| formula | space group | case | functional | remark | result |
|---|---|---|---|---|---|
| tetragonal CaCuMnGe2 | I-4m2, no. 119 | - | LAK | - | near-Fermi-level density of states (DOS, window half-width ≈ 0.2 eV) 0.264 states/eV per atom; electron spin polarization in an energy window around EF 23.35 %; highest spin magnetic moment among all atomic sites 3.846 Bohr magnetons |
| orthorhombic AgInGa | Ima2, no. 46 | - | rMGGAC | - | near-Fermi-level density of states (DOS, window half-width ≈ 0.2 eV) 0.367 states/eV per atom |
| tetragonal TaTiGe | I4/mmm, no. 139 | - | MS-PBEl | - | near-Fermi-level density of states (DOS, window half-width ≈ 0.2 eV) 0.540 states/eV per atom |
| Heusler TiFe2Ga | - | - | r2SCAN+SOC | doubtful | near-Fermi-level density of states (DOS, window half-width ≈ 0.2 eV) 1.140 states/eV per atom; highest spin magnetic moment among all atomic sites 2.521 Bohr magnetons; maximum magnitude of the site-projected orbital moment 0.084 Bohr magnetons |
| tetragonal Zr2AuAg | I4/mmm, no. 139 | - | LDA | - | near-Fermi-level density of states (DOS, window half-width ≈ 0.2 eV) 0.951 states/eV per atom; mean magnitude of the group velocity on the Fermi surface 5.365 10⁵ m/s |
| orthorhombic BaCaSnBi | Pmmm, no. 47 | - | PBEsol+D3(BJ) | - | near-Fermi-level density of states (DOS, window half-width ≈ 0.2 eV) 0.536 states/eV per atom; mean magnitude of the group velocity on the Fermi surface 7.306 10⁵ m/s |
| BaSrCu | I4mm | - | r2SCAN | - | near-Fermi-level density of states (DOS, window half-width ≈ 0.2 eV) 0.992 states/eV per atom; mean magnitude of the group velocity on the Fermi surface 3.616 10⁵ m/s; intraband plasma frequency ωp (isotropic average) 3.427 eV; bare in-plane plasma frequency ωp,ab 3.451 eV; bare c-axis plasma frequency ωp,c 3.378 eV; direction-averaged ρλ 17.96 10⁻¹⁶ Ω m² |
| trigonal TaCrSiC3 | P3m1, no. 156 | - | r2SCAN | - | near-Fermi-level density of states (DOS, window half-width ≈ 0.2 eV) 0.348 states/eV per atom; electron spin polarization in an energy window around EF -36.11 %; highest spin magnetic moment among all atomic sites 2.023 Bohr magnetons |
| tetragonal CsZn4BiAs2 | P4/mmm, no. 123 | under uniaxial strain of +1% in the [001] direction | PBEsol | - | near-Fermi-level density of states (DOS, window half-width ≈ 0.2 eV) 0.169 states/eV per atom; strain energy Es 0.359 meV per atom; σ (uniaxial, tension positive) 0.371 GPa |
| tetragonal Ti4TaPd3 | P4/mmm, no. 123 | - | r2SCAN-L | - | near-Fermi-level density of states (DOS, window half-width ≈ 0.2 eV) 1.147 states/eV per atom |
| BaMg3La2 | P4/mmm | -4.5% uniaxial strain along [110] | r2SCAN+D3(BJ)-ATM+SOC | - | near-Fermi-level density of states (DOS, window half-width ≈ 0.2 eV) 0.888 states/eV per atom; strain energy Es 9.803 meV per atom; σ (uniaxial, tension positive) -2.050 GPa |
| orthorhombic cobalt monoboride | Pnma, no. 62 | - | PBEsol | - | near-Fermi-level density of states (DOS, window half-width ≈ 0.2 eV) 0.194 states/eV per atom |
| tetragonal Ru2Ni3Ag | P4/mmm, no. 123 | - | WC | - | near-Fermi-level density of states (DOS, window half-width ≈ 0.2 eV) 1.320 states/eV per atom |
| tetragonal ScInBiO2 | I4mm, no. 107 | biaxially strained by +1.2% in the (001) plane | HSE06 | - | near-Fermi-level density of states (DOS, window half-width ≈ 0.2 eV) 0.167 states/eV per atom; strain energy Es 3.289 meV per atom; average in-plane stress (tensile positive) 2.336 GPa |
| tetragonal ordered Hg0.5Zn0.5PbBi2 | I-4, no. 82 | - | LDA | - | near-Fermi-level density of states (DOS, window half-width ≈ 0.2 eV) 0.187 states/eV per atom |
| Ir2InPb | P4/mmm | - | MS-PBEl | - | near-Fermi-level density of states (DOS, window half-width ≈ 0.2 eV) 0.347 states/eV per atom; mean magnitude of the group velocity on the Fermi surface 7.527 10⁵ m/s |
| cubic CuSi2 | Fm-3m, no. 225 | - | PBEsol | - | near-Fermi-level density of states (DOS, window half-width ≈ 0.2 eV) 0.355 states/eV per atom; mean magnitude of the group velocity on the Fermi surface 11.07 10⁵ m/s; C11 134.9 GPa; C12 107.7 GPa; C44 -14.93 GPa |
| tetragonal ordered Ni2Ge0.5Si0.5 | P4mm, no. 99 | - | PBEsol | - | near-Fermi-level density of states (DOS, window half-width ≈ 0.2 eV) 0.251 states/eV per atom; intraband plasma frequency ωp (isotropic average) 3.089 eV; bare in-plane plasma frequency ωp,ab 3.203 eV; bare c-axis plasma frequency ωp,c 2.848 eV; direction-averaged ρλ 24.57 10⁻¹⁶ Ω m²; ab-plane ρ × λ 21.92 10⁻¹⁶ Ω m² |
| trigonal ytterbium oxyselenide | P-3m1, no. 164 | - | WC | - | near-Fermi-level density of states (DOS, window half-width ≈ 0.2 eV) 3.552 states/eV per atom |
| trigonal VZrPtS6 | P3m1, no. 156 | - | r2SCAN+D3(BJ) | - | near-Fermi-level density of states (DOS, window half-width ≈ 0.2 eV) 0.277 states/eV per atom; electron spin polarization in an energy window around EF 75.71 %; highest spin magnetic moment among all atomic sites 1.338 Bohr magnetons |
| Ta7In | Fm-3m | on the lattice of Zr7In | LDA | doubtful: the average over energy may be far from the value at the Fermi level itself, and can even change the other way | near-Fermi-level density of states (DOS, window half-width ≈ 0.2 eV) 1.435 states/eV per atom |
| monoclinic Ag3BiTe4 | C2/m, no. 12 | - | LDA | - | near-Fermi-level density of states (DOS, window half-width ≈ 0.2 eV) 0.382 states/eV per atom |
| hexagonal Al4Pt2GaSi | P-6m2, no. 187 | - | HSE06 | - | near-Fermi-level density of states (DOS, window half-width ≈ 0.2 eV) 0.253 states/eV per atom |
| TiCoSi | P-62m | - | M11-L | doubtful: the average over energy may be far from the value at the Fermi level itself, and can even change the other way | near-Fermi-level density of states (DOS, window half-width ≈ 0.2 eV) 0.580 states/eV per atom |